Calculated properties

- interstitial carbon near the interfaces of SiO2 with the two polar faces of 4H-SiC (model 3), d = 1.9 Å into 4H-SiC, interface 1, 4H-SiC (0001) (Si face)/SiO2, q = +2: bonded to 1 C + 2 Si, q = -2: bonded to 4 Si: r²SCAN (remark: one site in one model; shallow levels aren't counted; the defect moves or rebonds away from this site; its depth differs with its charge) stable charge with the Fermi level at the VBM of 4H-SiC 2 e, stable charge with the Fermi level at the CBM of 4H-SiC -2 e